Relaxed structures from a DFT study of the etch step (*N)2SiF2 + H2O(g) → (*N)SiF2(OH) + *NH (H2O breaking the Si-N back bond; once the site has reacted with 1 HF; the site also has a dative bond to *NH2) on β-Si3N4(0001) with 6.0 F and 6.0 NH per nm²

They can include metastable forms, forms that only their symmetry keeps from distorting, and reference structures, such as a clean host or a free molecule. Many lattices were held, and may come from another functional. Learned potentials proposed many of the starting structures, and made any amorphous part.

A slab (10 F, 30 H, 60 N, 1 O and 45 Si atoms), relaxed in r2SCAN+rVV10 with the first 60 atoms held:
146
Lattice="13.1581 0 0 -6.5791 11.3953 0 0 0 22.5" pbc="T T F"
H 10.907 0.976 6
H 6.859 1.361 6
H 1.971 1.461 6
H 4.328 4.775 6
H 0.28 5.159 6
H 8.55 5.26 6
H -2.251 8.573 6
H 6.859 8.958 6
H 1.971 9.058 6
H 4.546 1.866 6.36
H -0.657 2.727 6.36
H 9.269 3.005 6.359
H -2.033 5.664 6.36
H 5.922 6.525 6.36
H 2.689 6.803 6.359
H 4.546 9.463 6.36
H -0.657 10.323 6.36
H -3.89 10.602 6.359
N 8.772 0 7.197
Si 10.487 0.212 7.197
Si 7.731 1.379 7.197
Si 1.52 2.207 7.197
N -0.203 2.392 7.197
N 4.609 2.426 7.197
N 8.752 2.779 7.197
N 2.193 3.798 7.197
Si 3.908 4.011 7.197
Si 1.152 5.177 7.197
Si 8.099 6.006 7.197
N -1.97 6.225 7.197
N 6.376 6.191 7.197
N 2.173 6.577 7.197
N -4.386 7.597 7.197
Si -2.672 7.809 7.197
Si 7.731 8.975 7.197
Si 1.52 9.804 7.197
N -0.203 9.989 7.197
N 4.609 10.023 7.197
N -4.406 10.375 7.197
N 4.386 0 8.649
N 10.985 1.02 8.649
N 1.97 1.372 8.649
N 6.783 1.406 8.649
Si 5.059 1.591 8.649
Si -1.152 2.42 8.649
Si 9.251 3.586 8.649
N -2.193 3.799 8.649
N 4.406 4.818 8.649
N 0.203 5.205 8.649
N 8.549 5.171 8.649
Si -1.52 5.389 8.649
Si 5.427 6.218 8.649
Si 2.672 7.384 8.649
N 4.386 7.597 8.649
N -2.173 8.617 8.649
N 1.97 8.969 8.649
N 6.782 9.003 8.649
Si 5.059 9.188 8.649
Si -1.152 10.017 8.649
Si -3.908 11.183 8.649
Si 10.483 0.189 10.077
Si 7.741 1.376 10.085
Si 1.519 2.188 10.148
N -0.22 2.385 10.102
N 4.622 2.421 10.097
N 8.764 2.784 10.1
N 2.196 3.784 10.095
Si 3.906 4.002 10.084
Si 1.167 5.164 10.086
Si 8.094 6.014 10.089
N -1.951 6.212 10.109
N 6.369 6.198 10.096
N 2.168 6.588 10.102
N -4.383 7.601 10.103
Si -2.667 7.8 10.093
Si 7.744 8.994 10.089
Si 1.5 9.803 10.091
N -0.225 9.985 10.105
N 4.624 10.011 10.103
N -4.41 10.407 10.112
N 2.193 11.386 10.093
N 10.944 1.011 11.525
N 6.792 1.348 11.516
Si -1.194 2.389 11.516
N 4.367 4.864 11.501
N 0.222 5.115 11.535
N 8.584 5.187 11.525
N -2.208 8.624 11.534
N 1.98 8.988 11.533
N 6.786 8.957 11.53
N 1.929 1.402 11.631
Si 5.081 1.603 11.563
Si 9.239 3.591 11.568
Si -1.488 5.383 11.57
Si 5.422 6.223 11.555
Si 2.66 7.398 11.566
Si 5.073 9.193 11.574
Si -1.182 10.018 11.567
Si -3.938 11.228 11.599
N 4.375 0.018 11.67
N -2.184 3.788 11.688
N 4.381 7.609 11.675
N 4.749 2.589 12.918
N 8.675 2.729 12.932
Si 3.926 4.06 12.947
N 6.443 6.151 12.928
N -1.939 6.295 12.943
N 2.093 6.55 12.943
N -0.17 9.939 12.947
N 4.61 10.118 12.949
N -4.454 10.276 12.934
Si 10.406 0.226 12.965
Si 7.704 1.342 12.968
N -0.191 2.226 12.999
Si 1.186 5.128 12.964
Si 8.126 5.988 12.975
Si -2.684 7.816 12.974
Si 7.74 8.897 12.954
Si 1.511 9.795 12.976
N 2.246 3.802 13.084
N 8.786 7.557 13.125
N 2.154 11.375 13.111
Si 1.687 2.188 13.296
H -0.39 1.315 13.456
H -0.546 2.874 13.708
H 4.729 2.059 13.782
H 9.121 2.997 13.802
H -1.882 5.789 13.819
H 5.968 6.332 13.804
H 2.544 6.823 13.809
H 4.601 9.586 13.812
H -0.631 10.204 13.811
H -3.963 10.526 13.784
F 2.791 1.168 13.954
F 10.797 1.163 14.194
F 4.353 4.929 14.22
F 0.182 5.034 14.206
F 8.61 5.161 14.249
F 6.777 8.86 14.242
F 6.762 1.311 14.254
F -2.242 8.648 14.262
F 2.025 8.988 14.253
F 1.165 2.409 14.895
O -0.052 0.109 15.034
H 6.846 10.601 15.111
H 0.567 0.681 15.506

A slab (10 F, 30 H, 60 N, 1 O and 45 Si atoms), relaxed in r2SCAN+rVV10 with the first 60 atoms held:
146
Lattice="13.1581 0 0 -6.5791 11.3953 0 0 0 22.5" pbc="T T F"
H 10.907 0.976 6
H 6.859 1.361 6
H 1.971 1.461 6
H 4.328 4.775 6
H 0.28 5.159 6
H 8.55 5.26 6
H -2.251 8.573 6
H 6.859 8.958 6
H 1.971 9.058 6
H 4.546 1.866 6.36
H -0.657 2.727 6.36
H 9.269 3.005 6.359
H -2.033 5.664 6.36
H 5.922 6.525 6.36
H 2.689 6.803 6.359
H 4.546 9.463 6.36
H -0.657 10.323 6.36
H -3.89 10.602 6.359
N 8.772 0 7.197
Si 10.487 0.212 7.197
Si 7.731 1.379 7.197
Si 1.52 2.207 7.197
N -0.203 2.392 7.197
N 4.609 2.426 7.197
N 8.752 2.779 7.197
N 2.193 3.798 7.197
Si 3.908 4.011 7.197
Si 1.152 5.177 7.197
Si 8.099 6.006 7.197
N -1.97 6.225 7.197
N 6.376 6.191 7.197
N 2.173 6.577 7.197
N -4.386 7.597 7.197
Si -2.672 7.809 7.197
Si 7.731 8.975 7.197
Si 1.52 9.804 7.197
N -0.203 9.989 7.197
N 4.609 10.023 7.197
N -4.406 10.375 7.197
N 4.386 0 8.649
N 10.985 1.02 8.649
N 1.97 1.372 8.649
N 6.783 1.406 8.649
Si 5.059 1.591 8.649
Si -1.152 2.42 8.649
Si 9.251 3.586 8.649
N -2.193 3.799 8.649
N 4.406 4.818 8.649
N 0.203 5.205 8.649
N 8.549 5.171 8.649
Si -1.52 5.389 8.649
Si 5.427 6.218 8.649
Si 2.672 7.384 8.649
N 4.386 7.597 8.649
N -2.173 8.617 8.649
N 1.97 8.969 8.649
N 6.782 9.003 8.649
Si 5.059 9.188 8.649
Si -1.152 10.017 8.649
Si -3.908 11.183 8.649
Si 10.497 0.194 10.085
Si 7.741 1.37 10.083
N -0.227 2.401 10.099
N 4.625 2.416 10.098
N 8.755 2.779 10.093
N 2.193 3.767 10.101
Si 3.902 3.995 10.089
Si 1.17 5.154 10.086
Si 8.082 6.014 10.088
N -1.952 6.224 10.098
N 6.359 6.197 10.104
N 2.175 6.581 10.098
N -4.386 7.598 10.108
Si -2.669 7.804 10.089
Si 7.752 8.997 10.085
Si 1.507 9.801 10.092
N -0.219 9.983 10.105
N 4.638 10.014 10.11
N -4.389 10.395 10.106
N 2.206 11.386 10.105
Si 1.508 2.168 10.177
N 10.974 1.022 11.543
N 6.798 1.34 11.518
Si -1.219 2.447 11.496
N 4.353 4.84 11.518
N 0.223 5.129 11.533
N 8.548 5.181 11.527
Si -1.484 5.395 11.548
N -2.199 8.613 11.537
N 1.991 8.982 11.535
N 6.813 8.984 11.542
Si 5.086 1.603 11.566
Si 9.218 3.599 11.551
N 10.931 3.826 11.614
Si 5.409 6.196 11.568
Si 2.673 7.388 11.56
Si 5.094 9.183 11.571
Si -1.177 10.014 11.565
Si -3.931 11.233 11.59
N 4.379 0.016 11.669
N 1.838 1.345 11.664
N 4.393 7.607 11.674
N 4.751 2.567 12.925
N 8.703 2.714 12.924
N 6.433 6.159 12.944
N -1.927 6.273 12.941
N 2.134 6.525 12.93
N -0.164 9.939 12.947
N -4.344 10.202 12.94
Si 10.409 0.22 12.96
Si 7.709 1.341 12.968
N -0.307 2.551 13.015
Si 3.865 4.004 12.957
Si 1.216 5.107 12.959
Si 8.11 5.963 12.986
Si -2.663 7.785 12.971
Si 7.775 8.844 12.955
Si 1.516 9.787 12.975
N 4.66 10.131 12.952
N 2.193 3.728 13.09
N 8.808 7.515 13.138
N 2.166 11.37 13.116
H -0.459 3.477 13.414
H 12.924 0.018 13.501
Si 1.505 2.095 13.451
H -0.799 1.992 13.716
H -3.624 10.234 13.658
H 4.623 2 13.756
H 9.08 3.045 13.804
H -1.844 5.773 13.818
H 5.944 6.294 13.822
H 2.608 6.772 13.792
H 4.608 9.579 13.804
H -0.616 10.22 13.809
H -5.344 11.119 13.802
O 0.519 0.399 13.988
F 2.794 1.243 14.04
F 10.888 1.054 14.246
F 4.315 4.896 14.213
F 0.202 5.124 14.206
F 6.805 8.895 14.224
F 2.044 8.983 14.246
F 6.785 1.309 14.261
F 8.589 5.124 14.253
F -2.229 8.63 14.256
F 1.065 2.543 14.985

A slab (10 F, 30 H, 60 N, 1 O and 45 Si atoms), relaxed in r2SCAN+rVV10 with the first 60 atoms held:
146
Lattice="13.1581 0 0 -6.5791 11.3953 0 0 0 22.5" pbc="T T F"
H 10.907 0.976 6
H 6.859 1.361 6
H 1.971 1.461 6
H 4.328 4.775 6
H 0.28 5.159 6
H 8.55 5.26 6
H -2.251 8.573 6
H 6.859 8.958 6
H 1.971 9.058 6
H 4.546 1.866 6.36
H -0.657 2.727 6.36
H 9.269 3.005 6.359
H -2.033 5.664 6.36
H 5.922 6.525 6.36
H 2.689 6.803 6.359
H 4.546 9.463 6.36
H -0.657 10.323 6.36
H -3.89 10.602 6.359
N 8.772 0 7.197
Si 10.487 0.212 7.197
Si 7.731 1.379 7.197
Si 1.52 2.207 7.197
N -0.203 2.392 7.197
N 4.609 2.426 7.197
N 8.752 2.779 7.197
N 2.193 3.798 7.197
Si 3.908 4.011 7.197
Si 1.152 5.177 7.197
Si 8.099 6.006 7.197
N -1.97 6.225 7.197
N 6.376 6.191 7.197
N 2.173 6.577 7.197
N -4.386 7.597 7.197
Si -2.672 7.809 7.197
Si 7.731 8.975 7.197
Si 1.52 9.804 7.197
N -0.203 9.989 7.197
N 4.609 10.023 7.197
N -4.406 10.375 7.197
N 4.386 0 8.649
N 10.985 1.02 8.649
N 1.97 1.372 8.649
N 6.783 1.406 8.649
Si 5.059 1.591 8.649
Si -1.152 2.42 8.649
Si 9.251 3.586 8.649
N -2.193 3.799 8.649
N 4.406 4.818 8.649
N 0.203 5.205 8.649
N 8.549 5.171 8.649
Si -1.52 5.389 8.649
Si 5.427 6.218 8.649
Si 2.672 7.384 8.649
N 4.386 7.597 8.649
N -2.173 8.617 8.649
N 1.97 8.969 8.649
N 6.782 9.003 8.649
Si 5.059 9.188 8.649
Si -1.152 10.017 8.649
Si -3.908 11.183 8.649
N 8.775 -0.001 10.1
Si 10.491 0.201 10.09
Si 7.742 1.384 10.089
Si 1.492 2.205 10.097
N -0.23 2.397 10.102
N 4.633 2.417 10.107
N 8.75 2.798 10.103
Si 3.912 3.997 10.103
Si 1.162 5.176 10.102
Si 8.087 6.01 10.09
N -1.935 6.224 10.107
N 6.358 6.187 10.103
N 2.177 6.587 10.097
N -4.385 7.595 10.106
Si -2.666 7.799 10.091
Si 7.744 8.984 10.091
Si 1.516 9.807 10.09
N -0.211 9.98 10.099
N 4.625 10.012 10.103
N -4.382 10.374 10.097
N 2.197 3.788 10.152
N 10.954 1.024 11.533
N 1.989 1.328 11.467
N 6.803 1.367 11.535
N 8.569 5.208 11.536
N -2.204 8.631 11.534
N 2 8.989 11.529
N 6.809 9.016 11.548
Si 5.09 1.588 11.569
Si -1.188 2.429 11.56
Si 9.236 3.614 11.566
N 10.949 3.82 11.638
N 4.362 4.828 11.554
N 0.238 5.14 11.558
Si -1.482 5.386 11.57
Si 5.417 6.212 11.57
Si 2.667 7.392 11.562
Si 5.081 9.191 11.571
Si -1.138 9.995 11.569
Si -3.878 11.182 11.552
N 4.39 7.602 11.664
N -2.165 11.385 11.681
H 2.131 1.959 12.252
N 4.625 2.496 12.942
N 8.693 2.747 12.942
N 6.457 6.21 12.926
N -1.966 6.293 12.941
N 2.129 6.509 12.921
N -0.124 9.932 12.946
N 4.615 10.097 12.944
Si 10.466 0.229 12.981
Si 7.739 1.349 12.977
N -0.279 2.489 12.998
Si 3.953 4.05 13.036
Si 1.162 5.111 13.025
Si 8.136 6.044 12.973
Si -2.673 7.82 12.973
Si 7.743 8.973 12.99
Si 1.563 9.805 12.978
N -4.412 10.373 12.998
N -4.367 7.625 13.134
N 2.196 11.391 13.126
H 0.189 1.637 13.279
N 2.276 3.851 13.478
H -3.651 10.283 13.671
H 4.782 2.019 13.824
H -0.852 2.777 13.783
H 9.112 3.05 13.814
H -1.899 5.787 13.816
H 5.99 6.429 13.799
H 2.624 6.753 13.773
H 4.634 9.574 13.812
H -0.582 10.204 13.809
H 1.865 0.55 14.014
F 6.775 1.324 14.25
F 4.559 4.912 14.235
F 0.137 5.214 14.238
F 8.622 5.221 14.249
F -2.223 8.686 14.242
F 2.075 8.982 14.244
F 10.918 1.031 14.281
F 6.78 8.957 14.259
O 1.668 1.255 14.657
Si 2.07 2.796 14.834
F 3.468 2.82 15.594
F 1.006 3.363 15.844

A slab (10 F, 30 H, 60 N, 1 O and 45 Si atoms), relaxed in r2SCAN+rVV10 with the first 60 atoms held:
146
Lattice="13.1581 0 0 -6.5791 11.3953 0 0 0 22.5" pbc="T T F"
H 10.907 0.976 6
H 6.859 1.361 6
H 1.971 1.461 6
H 4.328 4.775 6
H 0.28 5.159 6
H 8.55 5.26 6
H -2.251 8.573 6
H 6.859 8.958 6
H 1.971 9.058 6
H 4.546 1.866 6.36
H -0.657 2.727 6.36
H 9.269 3.005 6.359
H -2.033 5.664 6.36
H 5.922 6.525 6.36
H 2.689 6.803 6.359
H 4.546 9.463 6.36
H -0.657 10.323 6.36
H -3.89 10.602 6.359
N 8.772 0 7.197
Si 10.487 0.212 7.197
Si 7.731 1.379 7.197
Si 1.52 2.207 7.197
N -0.203 2.392 7.197
N 4.609 2.426 7.197
N 8.752 2.779 7.197
N 2.193 3.798 7.197
Si 3.908 4.011 7.197
Si 1.152 5.177 7.197
Si 8.099 6.006 7.197
N -1.97 6.225 7.197
N 6.376 6.191 7.197
N 2.173 6.577 7.197
N -4.386 7.597 7.197
Si -2.672 7.809 7.197
Si 7.731 8.975 7.197
Si 1.52 9.804 7.197
N -0.203 9.989 7.197
N 4.609 10.023 7.197
N -4.406 10.375 7.197
N 4.386 0 8.649
N 10.985 1.02 8.649
N 1.97 1.372 8.649
N 6.783 1.406 8.649
Si 5.059 1.591 8.649
Si -1.152 2.42 8.649
Si 9.251 3.586 8.649
N -2.193 3.799 8.649
N 4.406 4.818 8.649
N 0.203 5.205 8.649
N 8.549 5.171 8.649
Si -1.52 5.389 8.649
Si 5.427 6.218 8.649
Si 2.672 7.384 8.649
N 4.386 7.597 8.649
N -2.173 8.617 8.649
N 1.97 8.969 8.649
N 6.782 9.003 8.649
Si 5.059 9.188 8.649
Si -1.152 10.017 8.649
Si -3.908 11.183 8.649
Si 10.489 0.19 10.081
Si 7.743 1.374 10.087
Si 1.514 2.189 10.138
N -0.221 2.394 10.092
N 4.629 2.422 10.103
N 8.763 2.785 10.102
N 2.195 3.781 10.102
Si 3.907 4.001 10.088
Si 1.166 5.163 10.087
Si 8.09 6.015 10.088
N -1.943 6.221 10.108
N 6.365 6.193 10.097
N 2.162 6.589 10.101
N -4.381 7.599 10.101
Si -2.667 7.806 10.094
Si 7.745 8.991 10.091
Si 1.504 9.801 10.094
N -0.221 9.986 10.104
N 4.625 10.01 10.103
N -4.402 10.401 10.111
N 2.2 11.386 10.1
N 10.962 1.016 11.533
N 6.806 1.342 11.525
Si -1.205 2.419 11.495
N 4.349 4.863 11.506
N 0.225 5.106 11.542
N 8.576 5.194 11.528
N -2.211 8.637 11.534
N 1.983 8.985 11.538
N 6.789 8.952 11.527
N 1.916 1.385 11.61
Si 5.095 1.616 11.578
Si 9.232 3.601 11.567
Si -1.487 5.396 11.57
Si 5.416 6.212 11.557
Si 2.657 7.389 11.569
Si 5.078 9.176 11.564
Si -1.175 10.027 11.568
Si -3.927 11.219 11.598
N 4.383 0.027 11.669
N -2.197 3.809 11.668
N 4.377 7.599 11.67
N 4.803 2.623 12.929
N 8.699 2.727 12.937
N 6.442 6.155 12.927
N -1.941 6.309 12.942
N 2.094 6.53 12.945
N -0.158 9.952 12.946
N 4.621 10.096 12.937
N -4.482 10.3 12.944
Si 10.434 0.204 12.963
Si 7.721 1.343 12.976
N -0.193 2.326 12.963
Si 3.931 4.064 12.973
Si 1.195 5.102 12.971
Si 8.123 6.004 12.976
Si -2.69 7.83 12.976
Si 7.722 8.913 12.972
Si 1.523 9.798 12.981
N 2.246 3.765 13.144
N 8.78 7.575 13.131
N 2.18 11.379 13.128
Si 1.712 2.125 13.258
H -0.506 1.498 13.478
H -0.474 3.062 13.616
F 2.914 1.166 13.848
H 4.776 2.124 13.813
H 9.085 3.052 13.816
H -1.885 5.804 13.819
H 5.964 6.342 13.801
H 2.589 6.769 13.798
H 4.634 9.566 13.802
H -0.621 10.215 13.809
H -4.004 10.554 13.801
F 10.942 1.038 14.237
F 0.175 5.007 14.208
F 4.336 5.019 14.185
F 8.616 5.171 14.245
F 6.752 8.884 14.241
F 6.79 1.31 14.268
F -2.239 8.664 14.259
F 2.032 8.985 14.255
F 1.121 2.051 14.834
H 2.871 2.436 15.887
O 3.751 2.821 15.998
H 4.177 2.274 16.664

A slab (10 F, 30 H, 60 N, 1 O and 45 Si atoms), relaxed in r2SCAN+rVV10 with the first 60 atoms held:
146
Lattice="13.1581 0 0 -6.5791 11.3953 0 0 0 22.5" pbc="T T F"
H 10.907 0.976 6
H 6.859 1.361 6
H 1.971 1.461 6
H 4.328 4.775 6
H 0.28 5.159 6
H 8.55 5.26 6
H -2.251 8.573 6
H 6.859 8.958 6
H 1.971 9.058 6
H 4.546 1.866 6.36
H -0.657 2.727 6.36
H 9.269 3.005 6.359
H -2.033 5.664 6.36
H 5.922 6.525 6.36
H 2.689 6.803 6.359
H 4.546 9.463 6.36
H -0.657 10.323 6.36
H -3.89 10.602 6.359
N 8.772 0 7.197
Si 10.487 0.212 7.197
Si 7.731 1.379 7.197
Si 1.52 2.207 7.197
N -0.203 2.392 7.197
N 4.609 2.426 7.197
N 8.752 2.779 7.197
N 2.193 3.798 7.197
Si 3.908 4.011 7.197
Si 1.152 5.177 7.197
Si 8.099 6.006 7.197
N -1.97 6.225 7.197
N 6.376 6.191 7.197
N 2.173 6.577 7.197
N -4.386 7.597 7.197
Si -2.672 7.809 7.197
Si 7.731 8.975 7.197
Si 1.52 9.804 7.197
N -0.203 9.989 7.197
N 4.609 10.023 7.197
N -4.406 10.375 7.197
N 4.386 0 8.649
N 10.985 1.02 8.649
N 1.97 1.372 8.649
N 6.783 1.406 8.649
Si 5.059 1.591 8.649
Si -1.152 2.42 8.649
Si 9.251 3.586 8.649
N -2.193 3.799 8.649
N 4.406 4.818 8.649
N 0.203 5.205 8.649
N 8.549 5.171 8.649
Si -1.52 5.389 8.649
Si 5.427 6.218 8.649
Si 2.672 7.384 8.649
N 4.386 7.597 8.649
N -2.173 8.617 8.649
N 1.97 8.969 8.649
N 6.782 9.003 8.649
Si 5.059 9.188 8.649
Si -1.152 10.017 8.649
Si -3.908 11.183 8.649
Si 10.503 0.193 10.092
Si 7.747 1.373 10.084
Si 1.513 2.184 10.146
N -0.222 2.4 10.103
N 4.626 2.423 10.094
N 8.756 2.787 10.098
N 2.188 3.779 10.11
Si 3.901 3.999 10.09
Si 1.16 5.165 10.089
Si 8.079 6.013 10.091
N -1.954 6.228 10.093
N 6.352 6.18 10.108
N 2.168 6.584 10.098
N 8.771 7.596 10.104
Si -2.672 7.809 10.091
Si 7.743 8.988 10.092
Si 1.511 9.802 10.094
N -0.214 9.986 10.101
N 4.632 10.01 10.109
N -4.391 10.386 10.1
N 2.21 11.388 10.107
N 10.985 1.023 11.549
N 6.812 1.351 11.523
Si -1.222 2.455 11.501
N 4.324 4.833 11.534
N 0.207 5.137 11.537
N 8.545 5.196 11.536
N -2.197 8.625 11.531
N 1.988 8.98 11.536
N 6.804 8.971 11.543
N 4.398 0.025 11.648
N 1.913 1.353 11.613
Si 5.101 1.607 11.556
Si 9.211 3.612 11.559
N 10.928 3.835 11.624
Si -1.508 5.415 11.555
Si 5.399 6.184 11.574
Si 2.669 7.388 11.56
Si 5.089 9.172 11.571
Si -1.166 10.016 11.565
Si -3.902 11.196 11.574
N 4.387 7.591 11.663
N 4.74 2.565 12.914
N 8.7 2.73 12.934
N -1.973 6.306 12.933
N 2.133 6.505 12.928
N -0.147 9.956 12.943
N 4.605 10.076 12.94
N -4.327 10.24 12.922
Si 10.457 0.201 12.976
Si 7.73 1.342 12.973
N -0.281 2.568 13.011
Si 3.836 3.989 12.969
Si 1.189 5.107 12.959
Si 8.102 6.004 12.987
N 6.416 6.133 12.952
Si -2.706 7.838 12.978
Si 7.753 8.945 12.982
Si 1.536 9.801 12.979
N 8.764 7.57 13.141
N 2.194 11.382 13.128
Si 1.533 1.993 13.239
N 2.141 3.701 13.156
H -0.463 3.471 13.443
H -0.728 1.927 13.674
H 4.665 2.001 13.751
H 9.087 3.059 13.811
H -1.959 5.785 13.802
H 5.935 6.324 13.824
H 2.595 6.772 13.79
H 4.677 9.572 13.816
H -0.614 10.202 13.808
H -4.029 10.641 13.805
F 0.704 0.694 13.919
F 2.785 1.502 14.212
F 4.268 4.866 14.244
F 0.195 5.143 14.229
F 10.94 1.035 14.259
F 6.79 1.315 14.26
F 8.605 5.169 14.253
F -2.22 8.636 14.27
F 2.029 8.976 14.253
F 6.796 8.97 14.257
O 0.702 2.724 15.6
H 1.276 3.438 15.897
H 1.05 1.923 16.007

A slab (10 F, 30 H, 60 N, 1 O and 45 Si atoms), relaxed in r2SCAN+rVV10 with the first 60 atoms held:
146
Lattice="13.1581 0 0 -6.5791 11.3953 0 0 0 22.5" pbc="T T F"
H 10.907 0.976 6
H 6.859 1.361 6
H 1.971 1.461 6
H 4.328 4.775 6
H 0.28 5.159 6
H 8.55 5.26 6
H -2.251 8.573 6
H 6.859 8.958 6
H 1.971 9.058 6
H 4.546 1.866 6.36
H -0.657 2.727 6.36
H 9.269 3.005 6.359
H -2.033 5.664 6.36
H 5.922 6.525 6.36
H 2.689 6.803 6.359
H 4.546 9.463 6.36
H -0.657 10.323 6.36
H -3.89 10.602 6.359
N 8.772 0 7.197
Si 10.487 0.212 7.197
Si 7.731 1.379 7.197
Si 1.52 2.207 7.197
N -0.203 2.392 7.197
N 4.609 2.426 7.197
N 8.752 2.779 7.197
N 2.193 3.798 7.197
Si 3.908 4.011 7.197
Si 1.152 5.177 7.197
Si 8.099 6.006 7.197
N -1.97 6.225 7.197
N 6.376 6.191 7.197
N 2.173 6.577 7.197
N -4.386 7.597 7.197
Si -2.672 7.809 7.197
Si 7.731 8.975 7.197
Si 1.52 9.804 7.197
N -0.203 9.989 7.197
N 4.609 10.023 7.197
N -4.406 10.375 7.197
N 4.386 0 8.649
N 10.985 1.02 8.649
N 1.97 1.372 8.649
N 6.783 1.406 8.649
Si 5.059 1.591 8.649
Si -1.152 2.42 8.649
Si 9.251 3.586 8.649
N -2.193 3.799 8.649
N 4.406 4.818 8.649
N 0.203 5.205 8.649
N 8.549 5.171 8.649
Si -1.52 5.389 8.649
Si 5.427 6.218 8.649
Si 2.672 7.384 8.649
N 4.386 7.597 8.649
N -2.173 8.617 8.649
N 1.97 8.969 8.649
N 6.782 9.003 8.649
Si 5.059 9.188 8.649
Si -1.152 10.017 8.649
Si -3.908 11.183 8.649
Si 10.482 0.189 10.077
Si 7.741 1.376 10.086
Si 1.519 2.188 10.147
N -0.219 2.384 10.101
N 4.621 2.421 10.098
N 8.764 2.784 10.101
N 2.196 3.784 10.095
Si 3.905 4.002 10.084
Si 1.167 5.165 10.086
Si 8.094 6.014 10.089
N -1.953 6.21 10.109
N 6.369 6.199 10.096
N 2.169 6.588 10.102
N -4.383 7.601 10.103
Si -2.667 7.8 10.093
Si 7.743 8.993 10.09
Si 1.5 9.802 10.091
N -0.224 9.985 10.105
N 4.624 10.012 10.103
N -4.409 10.407 10.113
N 2.193 11.386 10.093
N 10.942 1.013 11.524
N 6.792 1.347 11.517
Si -1.196 2.389 11.514
N 4.366 4.864 11.501
N 0.222 5.115 11.536
N 8.583 5.186 11.525
N -2.208 8.624 11.534
N 1.982 8.988 11.533
N 6.786 8.957 11.53
N 1.93 1.402 11.629
Si 5.081 1.604 11.564
Si 9.239 3.591 11.569
Si -1.489 5.384 11.571
Si 5.421 6.223 11.555
Si 2.661 7.398 11.566
Si 5.073 9.193 11.574
Si -1.181 10.018 11.568
Si -3.937 11.228 11.599
N 4.376 0.019 11.672
N -2.185 3.788 11.69
N 4.381 7.608 11.676
N 4.751 2.591 12.919
N 8.673 2.73 12.933
Si 3.926 4.061 12.948
N 6.442 6.149 12.929
N -1.941 6.296 12.944
N 2.094 6.55 12.943
N -0.168 9.937 12.947
N 4.614 10.121 12.946
N -4.456 10.277 12.935
Si 10.407 0.226 12.966
Si 7.703 1.342 12.969
N -0.19 2.221 12.997
Si 1.186 5.128 12.965
Si 8.125 5.988 12.975
Si -2.685 7.817 12.975
Si 7.738 8.899 12.955
Si 1.513 9.795 12.976
N 2.245 3.801 13.086
N 8.784 7.558 13.125
N 2.155 11.376 13.111
Si 1.689 2.186 13.293
H -0.39 1.303 13.438
H -0.55 2.86 13.712
H 4.738 2.063 13.784
H 9.115 3.003 13.804
H -1.882 5.79 13.82
H 5.967 6.336 13.804
H 2.543 6.826 13.809
H 4.638 9.601 13.817
H -0.629 10.195 13.813
H -3.966 10.528 13.786
F 2.793 1.169 13.953
F 10.803 1.16 14.196
F 4.351 4.93 14.222
F 0.182 5.036 14.207
F 8.612 5.162 14.249
F 6.775 8.859 14.242
F 6.761 1.309 14.254
F -2.243 8.649 14.262
F 2.032 8.989 14.251
F 1.162 2.401 14.894
O -0.055 0.099 15.073
H 6.91 10.62 15.178
H 0.541 0.733 15.496
